First-principles data

At the r2SCANh level, SrTi2O5 [Pnma] shows a calculated VBM–CBM gap of 4.4 eV. According to HSE06, ZrTi3In2N2 [P3m1] has a calculated VBM–CBM gap of 0.0 eV. According to r2SCAN+rVV10, Pb4SnTeS4 [R3m] has a calculated VBM–CBM gap of 0.5 eV. At the HSE06 level, SrAu2O4 [I41/a] shows a calculated VBM–CBM gap of 3.3 eV.